DFT results

e + TeHCl → H + TeCl+ + 2e (dissociative ionization, gas phase); PBE0-D3(BJ)//ωB97X-D3(BJ) (remark: not checked against measurements); thermodynamic threshold energy at 0 K 11.33 eV
a-InGaZnO4 at a low density of 4.75 g/cm³, O atom (bonded to 2 Ga and 1 Zn; 3.78 Å from the defect) at an O vacancy (charge 0; the missing O was bonded to 1 In, 1 Ga and 1 Zn; nearest metals Ga at 1.5 Å, In at 1.9 Å, Zn at 2.2 Å, Ga at 3.3 Å and Ga at 3.4 Å); HSE06 on r2SCAN geometries (remark: such values missed their lab check; a learned potential made the glass); ¹⁷O quadrupole coupling constant (C_Q) 4.46 MHz
antipolar Pbca phase of Hf0.5Zr0.5O2 with 3.12% of the cations replaced by Y, another 3.12% by Ga and 1.56% of the O atoms removed for charge compensation, σ = 0, single SQS configuration, Hf15Zr15YGaO63; r2SCAN (remark: not checked against measurements); shortest pseudocubic lattice parameter 5.033 Å; b_pc (a_pc ≤ b_pc ≤ c_pc) 5.092 Å; longest pseudocubic lattice parameter 5.244 Å
fluorinated β-Ga2O3(010), with 11.6 F per nm², reaction Ga* + F* + Zn(C2H5)2(g) → Ga(C2H5)* + ZnF(C2H5)(g) at a top Ga atom (originally bonded to 3 F and 2 O), 1.37 nm² cell; HSE06-D3(BJ)//r2SCAN+rVV10 (remark: not checked against measurements; the surface is metastable, as it has a lower form); reaction energy of ligand uptake -0.53 eV
alpha-quartz SiO2, substitutional phosphorus impurity at the oxygen site, total magnetic moment 1 μB for q = +2 and 2 μB for q = +1, metastable configuration at q = +1; r2SCAN (remark: it has rearranged away from the named sites; a lower electronic state was found; one vibration describes it poorly; such values missed their lab check); dimensionless Huang–Rhys coupling constant S for the defect relaxing in charge state +2 from its charge +1 geometry 42; effective phonon frequency ħΩ for charge state +2 in the +2/+1 configuration coordinate diagram 32 meV; dimensionless Huang–Rhys coupling constant S for the defect relaxing in charge state +1 from its charge +2 geometry 190; effective phonon frequency ħΩ for charge state +1 in the +2/+1 configuration coordinate diagram 15 meV; emission FWHM at 0 K for electron capture in charge state +2 0.69 eV
Ru(0001) (clean surface), Br atom (bonded to Ti, and to Ru of the surface; one of 2 alike) of intact adsorbed TiBr4, adsorption density 0.99 nm⁻²; r2SCAN on r2SCAN+rVV10 geometries (remark: partly dissociated, with a bond stretched by over 18%); Br Bader charge (ground state) -0.54 e; final-state partial charge on Br from Bader analysis, including the charge of the core hole -0.01 e; screening electrons gained by the adsorbate with the core hole (Bader count, which overstates charge transfer) 0.66; initial-state ΔBE(Br 3d5/2) range across like atoms (max − min) 0.07 eV
gas-phase reaction Zr(NH2)(OMe)3 → Zr(NH2)(OMe)2 + OMe; a collision-limit estimate on ωB97M(2)//PBE0-D3(BJ) (remark: not checked against measurements); upper-bound log10 k(p→∞) at 200 °C, with k in s⁻¹ -32.5; upper-bound log10 k(p→∞) at 300 °C, with k in s⁻¹ -23.4; upper-bound log10 k(p→∞) at 400 °C, with k in s⁻¹ -17.0
bare, unpassivated (110) RuAl, O atom (in C4H10AlO; bonded to C and Al, and to Al of the surface) of reacted AlMe2(OiPr) (split into C4H10AlO (on Al and Ru) and CH3 (on Ru)), adsorption density 1.00 nm⁻²; RPBE ΔSCF on r2SCAN+rVV10 geometries (remark: not checked against measurements; other products may be lower); core-level O 1s binding-energy shift (relative to O bonded to C and Al in gaseous AlMe2(OiPr), after adding the adsorbate-free surface's work function) -0.65 eV
gaseous MoCpCl2⁻, triplet, anion of: dichloro(cyclopentadienyl)molybdenum; ωB97M-V//ωB97X-D3(BJ) (remark: the singlet is spin-contaminated, so the true gap may differ much); ΔE_elec(singlet − triplet) 0.31 eV
O replacing N in the TaN(001) / a-HfO2 / TaN(001) stack, interface 1, first electrode layer from the oxide, 1 hafnium and 5 tantalum neighbours, N = 8.0×10¹³ cm⁻²; PBEsol (remark: one site in one model; only its sign was checked against measurements); electron Schottky barrier shift (positive if the effective work function rises) -0.06 eV
monoclinic (P21/c) HfO2 with Zr on 75% of the cation sites, with the dopants filling adjacent cation planes in turn, normal to the polar phase's c axis, stress-free, Zr24Hf8O64 cell; r2SCAN+rVV10; effective number of nearest neighbors of Zr 6.7; average first-shell bond length of Zr 2.141 Å; effective number of nearest neighbors of Hf 6.7; average first-shell bond length of Hf 2.129 Å; effective number of nearest neighbors of O 3.4; average first-shell bond length of O 2.139 Å
baddeleyite-type HfO2, substitutional molybdenum impurity at the hafnium site, ground-state configuration in each charge state; HSE06 (remark: the supercell may bias an open shell's anisotropy; not checked against measurements); Fermi level above E_V at which the stable charge state changes between +1 and 0, for a hydrostatic volume change of -1.5% 2.636 eV; Fermi level above E_V at which the stable charge state changes between +1 and 0, for a hydrostatic volume change of +1.5% 2.575 eV; defect level E(+1/0) − E_v, (001) biaxial strain of -2% 2.795 eV; defect level E(+1/0) − E_v, (001) biaxial strain of +2% 2.469 eV; CTL (+1/0) referenced to the valence band edge at -1% strain, uniaxial loading along [100] 2.653 eV; CTL (+1/0) referenced to the valence band edge at +1% strain, uniaxial loading along [100] 2.541 eV
alpha-ThSi2-type LaSi2 (I41/amd), r2SCAN structure; PBEsol + Boltzmann transport with a constant mean free path (remark: the same calculation in r2SCAN missed its lab check); normal Hall coefficient at 295 K (low field along a, negative for n-type conduction) -3.14 ×10⁻¹⁰ m³/C; weak-field ordinary Hall constant at 295 K for a c-axis field (positive if hole-like) 1.95 ×10⁻¹⁰ m³/C; directional mean of the ordinary Hall coefficient for ω_cτ ≪ 1 at 295 K (R_H < 0 for electrons) -1.44 ×10⁻¹⁰ m³/C
CH3CH2NHCH3(a) → CH3CHNHCH3(a) + H(a) on the Ir(111) facet; RPBE//rev-vdW-DF2; barrier height from the adsorbed reactant to the transition state 0.81 eV; saddle-point energy with respect to the gaseous reactant 0.44 eV
an antiparallel bilayer of PtSe2 in AbC AcB stacking, at +2% biaxial strain, sites lettered from the bottom, anions in capitals; rev-vdW-DF2 (remark: not checked against measurements); VBM relative to the vacuum level above -5.227 eV; conduction-band minimum (CBM) measured from the upper-surface vacuum level -4.821 eV
amorphous In-Ga-Zn oxide (In:Ga:Zn = 1:4:1), Ga atom (bonded to 5 O; 3.90 Å from the defect) at an O vacancy (charge 0; the missing O was bonded to 1 In and 2 Ga; nearest metals Ga at 1.3 Å, Ga at 1.7 Å, In at 2.5 Å, Ga at 3.1 Å and Ga at 3.4 Å); LAK on r2SCAN geometries (remark: such values missed their lab check; a learned potential made the glass); NQCC C_Q for Ga-71 8.0 MHz
Mo3Al (No. 223), off-stoichiometric, +0.2 at.% Al; PBEsol + dilute-defect thermodynamics (remark: the same calculation in r2SCAN missed its lab check on diffusion in compounds); effective activation energy for Al vacancy-mediated diffusion at 300 °C (formation + migration) 8.24 eV; effective activation energy for Mo vacancy-mediated diffusion at 300 °C (formation + migration) 4.46 eV; Arrhenius activation energy of Al antisite-vacancy pair diffusion at 300 °C, including defect formation and migration 5.52 eV; Arrhenius activation energy of Mo antisite-vacancy pair diffusion at 300 °C, including defect formation and migration 10.59 eV; Arrhenius activation energy of diffusion by Al interstitials at 300 °C, including defect formation and migration 6.25 eV; Arrhenius activation energy of diffusion by Mo interstitials at 300 °C, including defect formation and migration 8.28 eV
Ge dangling bond with two Ge back bonds and one O back bond near the Ge(001)/HfO2 interface after F addition, 0.3 Å inside the Ge from interface 2, where its bottom (001) surface meets HfO2; HISS (remark: one site in one model; the site was built around H, so may be tight; a lower structure may be missing; not checked against measurements); ΔE_pass (molecular F2 reference, E_F at Ge midgap, negative if exothermic) -3.64 eV; HF passivation energy E_pass with 1/2 H2 evolved (E_F = E_v + E_g/2 of Ge, exothermic if negative) -0.60 eV
free-standing (001) slab of polar orthorhombic (Pca21) ZrO2 with 3 cation layers, bulk P ∥ c, clean slab, +/− faces set by P as cut; PBEsol on r2SCAN+rVV10 geometries (remark: not checked against measurements); E(parent bulk) − E(monoclinic P21/c bulk) 52.3 meV per cation
Cu2O(100) with a bridging OH density of 5.6 nm⁻², as a model of the native oxide on Cu, reaction O-H* + Hf(NMe2)4 → O-Hf(NMe2)3* + HNMe2 (Hf(NMe2)4 = tetrakis(dimethylamido)hafnium) at a full inhibitor layer of butylphosphonic acid (bound by BuPO3H2 + OH* → PC4H10O3* + H2O; 5.6 per nm²), less one molecule per cell,, 1.43 nm² surface unit cell, gas-phase pressure of 10 Pa; transition-state theory on r2SCAN+rVV10 (remark: not checked against measurements; a surface atom is drawn up, over an unknown barrier; from a constrained structure, not a true saddle; the reference layer relaxed to a lower form; with estimated vibrations); log10 of the pre-exponential factor for the reaction from the adsorbed state in s⁻¹ at 250 °C 9.9; log10 of the forward rate constant from the adsorbed state (s⁻¹) at 250 °C -52.6
surface reaction AlClI* → AlCl* + I* on the Al-terminated γ-TiAl(110) surface; rev-vdW-DF2; r(Al···I) of the scissile bond in the transition structure 3.15 Å; imaginary frequency of the transition state (magnitude, rigid slab) 36 cm⁻¹; q_Bader(ads) at the TS -0.86 e; ZPE correction to the forward barrier -0.01 eV
WOBr4(a) → WBr4(a) + O(a) on the W(110) facet; harmonic transition-state theory on rev-vdW-DF2 (remark: this method missed its lab check on barriers; only an estimate, as no saddle converged; a reactant or product has no intact minimum); base-10 logarithm of the per-site reverse rate constant in s⁻¹ at 300 °C and unit coverages 0.6
gas-phase dissociative electron attachment e⁻ + InMe(CF3) → In(CF3)⁻ + CH3; r2SCAN-D4//ωB97X-D3(BJ) (remark: not checked against measurements); thermodynamic threshold energy at 0 K 0.05 eV
aqueous etch step in which acetic acid breaks the Si-O bond of the SiO2 model cluster Si(OSiH3)F2-OSiH3, associative attack at 1 molar etchant, with 3 more water molecules included explicitly; ωB97M-V/SMD//B3LYP-D4 (remark: this method missed its lab check; the change with temperature is unreliable); maximum Gibbs energy rise from the reactants or any minimum to a later transition state at 80 °C 88.2 kJ/mol; per-bond log10 TST rate (rate in s⁻¹) for 1 M etchant at T = 80 °C -0.2